Computed values

crystal, space group, theory, result
monoclinic Sc6GeSb2Se3, C2/m, DFT (r2SCAN), "electrons per atom (filled shells, Sc 3d) 1.8; band centre from the Fermi level (filled shells, Sc 3d) -2.88 eV; electrons per atom (filled shells, Ge 4s) 1.4; band centre from the Fermi level (filled shells, Ge 4s) -8.68 eV; electrons per atom (filled shells, Ge 4p) 3.4; band centre from the Fermi level (filled shells, Ge 4p) -2.20 eV"
orthorhombic RhMo5V6, Immm, DFT (r2SCAN), "electrons per atom (filled shells, V 3d) 3.8; band centre from the Fermi level (filled shells, V 3d) -1.89 eV; electrons per atom (filled shells, Mo 4d) 5.4; band centre from the Fermi level (filled shells, Mo 4d) -2.33 eV; electrons per atom (filled shells, Rh 4d) 8.2; band centre from the Fermi level (filled shells, Rh 4d) -3.53 eV"
tetragonal Mn2SrSi2, I4/mmm, DFT (r2SCAN), "electrons per atom (filled shells, Mn 3d) 5.6; band centre from the Fermi level (filled shells, Mn 3d) -3.19 eV; electrons per atom (filled shells, Si 3p) 3.6; band centre from the Fermi level (filled shells, Si 3p) -2.81 eV"
tetragonal Ru5Nb2SiB2, P4/mbm, DFT (r2SCAN), "electrons per atom (filled shells, B 2p) 2.4; band centre from the Fermi level (filled shells, B 2p) -4.56 eV"
orthorhombic ordered Ba0.5Ca1.5Ge, Pmc21, DFT (r2SCAN), "electrons per atom (filled shells, Ba 5p) 6.0; band centre from the valence band top (filled shells, Ba 5p) -13.63 eV; electrons per atom (filled shells, Ge 4s) 1.7; band centre from the valence band top (filled shells, Ge 4s) -7.23 eV; electrons per atom (filled shells, Ge 4p) 4.5; band centre from the valence band top (filled shells, Ge 4p) -0.95 eV"
triclinic C24H21F2NO3, P1, r2SCAN+rVV10, "electrons per atom (filled shells, N 2p) 3.7; band centre from the valence band top (filled shells, N 2p) -6.16 eV; electrons per atom (filled shells, F 2p) 5.3; band centre from the valence band top (filled shells, F 2p) -5.98 eV"
Nd3Au3Sb4, I-43d, r2SCAN+rVV10, "electrons per atom (filled shells, Sb 5p) 3.7; band centre from the valence band top (filled shells, Sb 5p) -2.48 eV"
orthorhombic Cu10ScLa, Pmmm, DFT (r2SCAN), "electrons per atom (filled shells, Cu 3d) 9.7; band centre from the Fermi level (filled shells, Cu 3d) -3.24 eV"
tetragonal Ga2PdRhCa, I-4m2, DFT (r2SCAN), "electrons per atom (filled shells, Ga 4p) 2.4; band centre from the Fermi level (filled shells, Ga 4p) -2.89 eV"
orthorhombic MoRb2O2F4, Cmc21, DFT (r2SCAN), "electrons per atom (filled shells, Rb 4p) 6.0; band centre from the valence band top (filled shells, Rb 4p) -7.59 eV; electrons per atom (filled shells, Mo 4d) 3.2; band centre from the valence band top (filled shells, Mo 4d) -3.74 eV; electrons per atom (filled shells, O 2p) 4.6; band centre from the valence band top (filled shells, O 2p) -1.53 eV"
tetragonal Pd12Mn3Hf, P4/mmm, DFT (r2SCAN), "electrons per atom (filled shells, Hf 5d) 2.7; band centre from the Fermi level (filled shells, Hf 5d) -3.20 eV; electrons per atom (filled shells, Mn 3d) 5.4; band centre from the Fermi level (filled shells, Mn 3d) -2.91 eV; electrons per atom (filled shells, Pd 4d) 9.3; band centre from the Fermi level (filled shells, Pd 4d) -2.75 eV"
monoclinic AgYSiS4, P21/m, DFT (r2SCAN), "electrons per atom (filled shells, Ag 4d) 9.9; band centre from the valence band top (filled shells, Ag 4d) -2.95 eV; electrons per atom (filled shells, Y 4d) 1.7; electrons per atom (filled shells, Si 3p) 2.2; electrons per atom (filled shells, S 3p) 4.7; band centre from the valence band top (filled shells, S 3p) -2.56 eV"
trigonal Pt2Y3, P-3m1, DFT (r2SCAN), "electrons per atom (filled shells, Y 4d) 2.0; band centre from the Fermi level (filled shells, Y 4d) -2.47 eV; electrons per atom (filled shells, Pt 5d) 9.0; band centre from the Fermi level (filled shells, Pt 5d) -3.74 eV"
tetragonal BiZr8, I4/mmm, DFT (r2SCAN), "electrons per atom (filled shells, Zr 4d) 3.1; band centre from the Fermi level (filled shells, Zr 4d) -1.36 eV; electrons per atom (filled shells, Bi 6s) 1.6; band centre from the Fermi level (filled shells, Bi 6s) -11.81 eV; electrons per atom (filled shells, Bi 6p) 3.6; band centre from the Fermi level (filled shells, Bi 6p) -3.67 eV"
orthorhombic CuNi3Y4, Pmm2, DFT (r2SCAN), "electrons per atom (filled shells, Y 4d) 2.1; band centre from the Fermi level (filled shells, Y 4d) -1.93 eV; electrons per atom (filled shells, Ni 3d) 8.9; band centre from the Fermi level (filled shells, Ni 3d) -1.78 eV; electrons per atom (filled shells, Cu 3d) 9.7; band centre from the Fermi level (filled shells, Cu 3d) -3.48 eV"
hexagonal Sn2RuHf6, P-62m, DFT (r2SCAN), "electrons per atom (filled shells, Hf 5d) 3.0; band centre from the Fermi level (filled shells, Hf 5d) -1.82 eV; electrons per atom (filled shells, Ru 4d) 7.3; band centre from the Fermi level (filled shells, Ru 4d) -2.79 eV; electrons per atom (filled shells, Sn 5s) 1.3; band centre from the Fermi level (filled shells, Sn 5s) -8.13 eV"
triclinic C12H17Cl2N2O3Re, P1, r2SCAN+rVV10, "electrons per atom (filled shells, N 2p) 3.4; band centre from the valence band top (filled shells, N 2p) -6.34 eV; electrons per atom (filled shells, H 1s) 0.6; band centre from the valence band top (filled shells, H 1s) -5.63 eV; electrons per atom (filled shells, Re 5d) 4.7; band centre from the valence band top (filled shells, Re 5d) -3.90 eV"
hexagonal Ga3Au7, P63mc, DFT (r2SCAN), "electrons per atom (filled shells, Au 5d) 9.7; band centre from the Fermi level (filled shells, Au 5d) -4.75 eV; electrons per atom (filled shells, Ga 4s) 1.4; band centre from the Fermi level (filled shells, Ga 4s) -6.89 eV; electrons per atom (filled shells, Ga 4p) 2.4; band centre from the Fermi level (filled shells, Ga 4p) -4.27 eV"
triclinic C14H21NO2S, P1, r2SCAN+rVV10, "electrons per atom (filled shells, C 2p) 3.0; band centre from the valence band top (filled shells, C 2p) -4.11 eV; electrons per atom (filled shells, H 1s) 0.7; band centre from the valence band top (filled shells, H 1s) -4.87 eV; electrons per atom (filled shells, O 2p) 4.8; band centre from the valence band top (filled shells, O 2p) -3.15 eV"
AgAuIn2, Amm2, DFT (r2SCAN), "electrons per atom (filled shells, Ag 4d) 9.8; band centre from the Fermi level (filled shells, Ag 4d) -5.28 eV; electrons per atom (filled shells, Au 5d) 9.6; band centre from the Fermi level (filled shells, Au 5d) -4.86 eV; electrons per atom (filled shells, In 5s) 1.4; band centre from the Fermi level (filled shells, In 5s) -5.10 eV"
BaScPd2, P4/mmm, DFT (r2SCAN), "electrons per atom (filled shells, Ba 5p) 5.9; band centre from the Fermi level (filled shells, Ba 5p) -14.06 eV; electrons per atom (filled shells, Sc 3d) 1.7; band centre from the Fermi level (filled shells, Sc 3d) -2.49 eV; electrons per atom (filled shells, Pd 4d) 9.5; band centre from the Fermi level (filled shells, Pd 4d) -3.19 eV"
tetragonal Ga2AuCuY, P4/nmm, DFT (r2SCAN), "electrons per atom (filled shells, Ga 4s) 1.2; band centre from the Fermi level (filled shells, Ga 4s) -6.79 eV; electrons per atom (filled shells, Ga 4p) 2.5; band centre from the Fermi level (filled shells, Ga 4p) -3.10 eV"
monoclinic PuSrI4, C2/m, r2SCAN+rVV10, "electrons per atom (filled shells, Pu 6d) 1.6; electrons per atom (filled shells, Pu 5f) 6.0; band centre from the Fermi level (filled shells, Pu 5f) -0.49 eV; electrons per atom (filled shells, I 5p) 5.4; band centre from the Fermi level (filled shells, I 5p) -4.67 eV"
Au5GaSb, P4/mmm, DFT (r2SCAN), "electrons per atom (filled shells, Sb 5s) 1.9; band centre from the Fermi level (filled shells, Sb 5s) -9.38 eV; electrons per atom (filled shells, Sb 5p) 3.4; band centre from the Fermi level (filled shells, Sb 5p) -3.81 eV"